Computed values

| Compound | Space group | Case | Theory | Remark | Result |
|---|---|---|---|---|---|
| Pd3In | Pm-3m | +0.8% uniaxial strain along [110] | PBEsol+DMFT | - | theoretical bandgap 0.00 eV |
| Ti₃SnC | Pm-3m | - | DFT (LDA) | - | formation energy per atom -0.69 eV atom⁻¹ |
| FePtP | P4/nmm | - | SevenNet-l3i5 (machine-learned potential) | - | formation energy per atom -0.52 eV atom⁻¹ |
| Mo₂NbIr | P4₂/mmc | - | SevenNet-l3i5 (machine-learned potential) | - | bulk elastic modulus 264 GPa |
| LiLaS₂ | P-3m1 | - | WC | doubtful | hole effective mass mh* harmonically averaged over directions 0.722 m_e |
| SiN | Pnnm | - | r²SCAN+D3(BJ) | - | cell volume per atom 12.4 A^3/atom |
| HgZn₄STe₄ | I-4 | - | MACE-MPA-0 (machine-learned potential) | - | G_Hill 19.60 GPa; VRH Young's modulus 51.19 GPa; elastic constant C11 65.54 GPa; elastic constant C12 30.21 GPa; elastic constant C13 36.18 GPa; elastic constant C33 59.49 GPa |
| Nb5Mn | Cmmm | - | r²SCAN+rVV10 | - | density of states N(E) averaged over approximately EF ± 0.2 eV 0.923 states/eV per atom |